Simulation summary

tetragonal Er1 Ge1 Ti1 (P4/nmm, #129), (001) face, 7.6 Å thick by DFT (PBEsol) → density of states within about 0.2 eV of the Fermi energy 3.110 states/eV per atom, spin polarisation near the Fermi level -68.99 %, maximum spin magnetic moment on a single atom 2.492 Bohr magnetons